Calculated properties

Calculations on a substitutional zinc impurity at the aluminum site complexed with an aluminum monovacancy (Zn_{Al}–V_{Al}) in α-Al₂O₃ (charge -2, spin 1, about C1 symmetry, nucleus: O with 3 Al at 1.87 to 1.93 Å, with the most spin) with HSE06 yield a p-orbital spin population in the atom's PAW sphere of 0.645 electrons.
With HSE06, we obtain for a substitutional lithium impurity at the aluminum site complexed with a substitutional yttrium impurity at the aluminum site (Li_{Al}–Y_{Al}) in AlN (charge -1, spin 1/2, about Cs symmetry, nucleus: Li with 4 N at 1.95 to 2.18 Å, part of the defect, 2.18 Å from the atom with the most spin) a p-orbital spin population in the atom's PAW sphere of 0.001 electrons.
Calculations on Mg on Ti's site next to a vacancy of O in rutile TiO2 in P42/mnm (charge +1, spin 1/2, about C1 symmetry, nucleus: Ti with 6 O at 1.82 to 2.24 Å, 2.24 Å from the atom with the most spin) with HSE06 (remark: this charge is never the stable one) yield a p-orbital spin population in the atom's PAW sphere of -0.002 electrons and an integrated d spin density inside the atomic PAW sphere of -0.011 electrons.
Calculations on a substitutional carbon impurity at the oxygen site complexed with a substitutional silicon impurity at the hafnium site (C_{O}–Si_{Hf}) in HfO₄Zr in Pc (polar orthorhombic phase, Hf and Zr in alternate (001) planes, charge +1, spin 1/2, on the O site with 2 Hf and 1 Zr at a mean 2.11 Å, about C1 symmetry, nucleus: O with 2 Zr at 2.02 to 2.16 Å and 1 Hf at 2.08 Å, 2.78 Å from the atom with the most spin) with HSE06 yield a p-orbital spin population in the atom's PAW sphere of 0.017 electrons.
Calculations on a substitutional aluminum impurity at the hafnium site complexed with a substitutional silicon impurity at the hafnium site (Al_{Hf}–Si_{Hf}) in HfO₂ in Pca2₁ (charge 0, spin 1/2, about C1 symmetry, nucleus: O with 1 Al at 1.89 Å and 2 Hf at 2.07 to 2.20 Å, 2.38 Å from the atom with the most spin) with HSE06 (remark: a lower, rearranged state exists; the electron may be partly the host's own) yield a p-orbital spin population in the atom's PAW sphere of 0.142 electrons.
With HSE06, we obtain for Al on Zr's site next to a vacancy of O in monoclinic ZrO2 in P21/c (charge +2, spin 1/2, on the O site with 3 Zr at a mean 2.09 Å, about C1 symmetry, nucleus: O with 1 Al at 1.85 Å and 2 Zr at 2.09 to 2.20 Å, 2.38 Å from the atom with the most spin) a p-orbital spin population in the atom's PAW sphere of 0.101 electrons.
With HSE06, we obtain for a substitutional iron impurity at the gallium site complexed with a substitutional magnesium impurity at the gallium site (Fe_{Ga}–Mg_{Ga}) in beta-Ga₂O₃ (charge +1, spin 3/2, on the Ga site with 6 O at a mean 2.00 Å and the Ga site with 6 O at a mean 2.00 Å, about C1 symmetry, nucleus: O with 1 Fe at 1.83 Å and 2 Ga at 1.91 to 2.05 Å, 1.83 Å from the atom with the most spin) (remark: the ground state is unsure) a p-orbital spin population in the atom's PAW sphere of 0.026 electrons.
Calculations on a substitutional yttrium impurity at the germanium site complexed with a hydrogen interstitial defect (Y_{Ge}–Hᵢ) in α-quartz GeO₂ (charge +1, spin 1/2, about C1 symmetry, nucleus: O with 1 Ge at 1.70 Å and 1 Y at 2.06 Å, 3.0 Å from the atom with the most spin) with HSE06 (remark: a lower, rearranged state exists) yield a p-orbital spin population in the atom's PAW sphere of 0.015 electrons.
With HSE06, we obtain for a substitutional silicon impurity at the boron site complexed with a boron monovacancy (Si_{B}–V_{B}) in BN in F4̄3m (charge -1, spin 1/2, about Cs symmetry, nucleus: N with 3 B at 1.52 Å, with the most spin) a p-orbital spin population in the atom's PAW sphere of 0.506 electrons.
Calculations on Se on N's site in β-Si3N4 in P63/m (charge -2, spin 1/2, on the N site with 3 Si at a mean 1.74 Å, about C1 symmetry, nucleus: N with 3 Si at 1.71 to 1.79 Å, 1.79 Å from the atom with the most spin) with HSE06 (remark: this charge is never the stable one) yield a p-orbital spin population in the atom's PAW sphere of 0.035 electrons.
With HSE06, we obtain for an iridium interstitial defect (Irᵢ) in GaN (charge +2, spin 1/2, about Cs symmetry, nucleus: N with 4 Ga at 1.89 to 1.95 Å, 4.05 Å from the atom with the most spin) (remark: this charge is never the stable one) a p-orbital spin population in the atom's PAW sphere of 0.028 electrons.